First-principles data

chalcopyrite zinc silicon arsenide (I-42d)
functional: r2SCAN+rVV10
hydrostatic piezoelectric strain constant: 0.0 pC/N
highest piezoelectric charge constant in shear: 2.1 pC/N
maximum thickness-shear electromechanical coupling coefficient k²: 0.1 %

Cs2SiH6 (Fm-3m)
functional: hybrid DFT (HSE06)
V/N: 17.2 Å3/atom

PaPd9In2 (P4/mmm)
functional: DFT (r2SCAN)
ρ: 11.88 g/cm³
energy relative to competing phases: -6 meV/atom
E_coh per atom: 4.64 eV atom⁻¹
density of states at the Fermi level: 0.23 per eV per atom

NiCoV4O12 (C2)
functional: r2SCAN+U
ρ: 3.58 g/cm³
energy relative to competing phases: -1 meV/atom

monoclinic CdRuO4 (P2/c), temperature: 300
functional: Boltzmann equation in the hybrid HSE06
remark: without scattering by spins
direction-averaged lattice thermal conductivity κ_lat at 300 K from the HSE06 phonon BTE: 2.87 W m⁻¹ K⁻¹
smallest principal value of the HSE06 BTE lattice thermal conductivity tensor at 300 K: 1.68 W m⁻¹ K⁻¹
κL,max/κL,min at 300 K (HSE06, BTE): 2.57

GaSiTe3 (P-31m)
functional: r2SCAN+rVV10
E_f: -0.19 eV atom⁻¹

monoclinic As2Se2S (C2/m), (201) face
functional: r2SCAN+rVV10
γ_surf: 0.20 J/m^2

K2CN2 (C2/m), temperature: 300, grain: 20
functional: Boltzmann equation in PBEsol
mean relative phonon linewidth at 300 K (BTE, PBEsol): 8.40 %

monoclinic RbNa2YI6 (C2)
functional: r2SCAN+rVV10
net spin moment: 0.00 μ_B/atom

monoclinic LiYMgWO6 (P2_1)
functional: a switching path (energies and Berry phases in r2SCAN)
intrinsic ferroelectric switching field Esw: 26.0 MV/cm

TlGaSe3 (P21/c)
functional: phonons at Γ and the response to a field (r2SCAN+rVV10)
low-frequency dielectric constant used as input to AMSET: 17.4
ħω_po: 9 meV

tetragonal Zr4CuP (P4/mcc), (102) face
functional: DFT (r2SCAN)
WF: 3.46 eV

orthorhombic Hg3GeI2 (Cmce)
functional: hybrid DFT (HSE06)
calculated band gap: 1.48 eV

orthorhombic Hf4PdCu (Cmmm)
functional: DFT (PBEsol)
E_f: -0.33 eV atom⁻¹

Ag2MgSiSe4 (I-42m)
functional: hybrid DFT (HSE06)
calculated direct band gap: 1.86 eV

brezinaite (Cr3S4) (C2/m)
functional: DFT (r2SCAN)
bulk modulus K: 76 GPa